Cu3VSe4 (P-43m), started as Cmm2 / MACE-MPA-0 (machine-learned potential) / energy relative to the Imm2 structure -137.0 meV/atom